compound; system; theory; remark; result
otherwise clean InN(10-10); "reaction AlCl3(g) + NH2* → NH(AlCl2)* + HCl(g) (exchange with a surface group; the two bonds swap partners) at a surface In atom, a neighbouring N bears H, 1.61 nm² cell"; rev-vdW-DF2//r²SCAN+rVV10; "not checked against measurements; a higher saddle may lie on the way; other bonds change too; the surface rearranged as it relaxed"; "activation barrier (from an intermediate) 1.96 eV; transition-state energy (relative to the separated reactants) -1.91 eV; reverse barrier (from an intermediate) 1.74 eV; overall barrier (largest rise from any state to a later one, desorption included) 2.57 eV"
H/Si(100)-(2×1) with H-Si-Si-H dimers; etch step (*Si)2(*SiH)SiH + CF3(g) → (*Si)2(*SiH)Si• + CHF3(g) (CF3• taking H), A_cell = 1.18 nm²; HSE06-D3(BJ)//r²SCAN+rVV10 with a CCSD(T) cluster correction; "this method missed its lab check on barriers; semilocal DFT tends to lower or remove radicals' barriers"; "activation barrier (from the adsorbed state) 0.15 eV; transition-state energy (relative to the separated reactants) 0.03 eV; reverse barrier (from the adsorbed products) 1.47 eV; overall barrier (largest rise from any state to a later one, desorption included) 0.16 eV"
α-cristobalite SiO2(101) with 4.9 single silanols per nm²; reaction O-H* + Ge(OMe)4 → O-Ge(OMe)3* + MeOH (first ligand exchange), 1.63 nm² cell; rev-vdW-DF2//r²SCAN+rVV10; r2SCAN+rVV10 missed its lab check on barriers; "activation barrier (from the adsorbed state) 0.79 eV; transition-state energy (relative to the separated reactants) -0.27 eV; reverse barrier (from the adsorbed products) 0.95 eV"
non-crystalline Ta₂O₅; reaction Ta-O + H2S → Ta-SH + H-O of one molecule with one Ta-O bond, single typical site: bond length 2.02 Å, Ta under attack with 6 O neighbors, departing O with 2 Ta neighbors and a bond angle of 167°; rev-vdW-DF2 on r²SCAN+rVV10 geometries; "barely checked against measurements; a learned potential made the glass; other bonds change too; probably about 0.2 eV too low, to judge by coupled cluster on molecules; the search is unsure in glasses with a metal; includes the molecule's move from another atom, where it may react more easily; the attacked bond doesn't fully break"; activation barrier (from the molecule's lowest state beside the bond) 1.40 eV
amorphous InGaZnO₄ with a surface OH density of 6.9 nm⁻²; reaction O-H* + InEt3 → O-InEt2* + C2H6 (first ligand exchange), A_cell = 1.16 nm²; rev-vdW-DF2//r²SCAN+rVV10; "r2SCAN+rVV10 missed its lab check on barriers; one patch of a glass that a learned potential made"; "activation barrier (from the adsorbed state) 0.31 eV; transition-state energy (relative to the separated reactants) -0.97 eV; reverse barrier (from the adsorbed products) 1.50 eV; overall barrier (largest rise from any state to a later one, desorption included) 0.31 eV"
β-phase Si₃N₄ (0001) surface functionalized with fluorine at 6.0 atoms/nm² and NH at 6.0 groups/nm²; etch step (*N)2(*NH)SiF + FNO(g) → (*N)2SiF2 + *NH(NO) (FNO breaking the Si-N back bond (to *NH)), A_cell = 1.50 nm²; r²SCAN+rVV10; "this method missed its lab check on barriers; a lower path may exist"; "activation barrier (from the adsorbed state) 1.20 eV; transition-state energy (relative to the separated reactants) 0.80 eV; reverse barrier (from an intermediate) 0.20 eV; overall barrier (largest rise from any state to a later one) 1.20 eV"
hydroxylated Al₂O₃(0001) of the α phase, with 15.3 bridging OH groups per nm²; "reaction O-TaCl4* + H2O → O-TaCl3(OH)* + HCl (co-reactant's ligand exchange; following O-H* + TaCl5 → O-TaCl4* + HCl; the grafted Ta is bonded to one O and two OH of the surface), A_cell = 1.37 nm²"; HSE06-D3(BJ)//r²SCAN+rVV10; "r2SCAN+rVV10 missed its lab check on barriers; a higher saddle may lie on the way; a lower path may exist"; "activation barrier (from the adsorbed state) 1.01 eV; transition-state energy (relative to the separated reactants) 0.30 eV"
a-Si₂N₂O slab carrying 1.7 NH₂, 3.4 OH and 3.4 NH per nm² of surface; etch step (*N)(*O)2Si(OH) + H2O(g) + H2O(g) → (*O)2Si(OH)2 + *NH + H2O(g) (H2O breaking the Si-N back bond, with a second H2O as the proton's relay), at the Si atom initially coordinated to three O at 1.62, 1.63 and 1.63 Å and one N at 1.71 Å, breaking the 1.71 Å bond, 1.18 nm² supercell; rev-vdW-DF2//r²SCAN+rVV10; "r2SCAN+rVV10 missed its lab check on barriers; a higher saddle may lie on the way; a lower path may exist; its edge-sharing tetrahedra may be unusually reactive; one patch of a glass that a learned potential made; one site of one small amorphous model; the surface is metastable, as it has a lower form"; "activation barrier (from the adsorbed state) 1.82 eV; transition-state energy (relative to the separated reactants) 0.33 eV; reverse barrier (from the adsorbed products) 1.19 eV"